With r2SCAN+rVV10, we obtain for the (10-2) surface of ScSe3 in P21/m, no. 11 a work function φ of 5.72 eV.
Calculations on the (111) surface of AlAgPd2 in Fm-3m, no. 225 with r2SCAN yield a work function φ of 4.18 eV.
Calculations on the (100) surface of SrIr4Ge6 in I-42m with r2SCAN yield a work function φ of 3.80 eV.
With r2SCAN, we obtain for the (114) surface of Pr3Li4Ge4 in Immm, no. 71 a work function φ of 3.49 eV.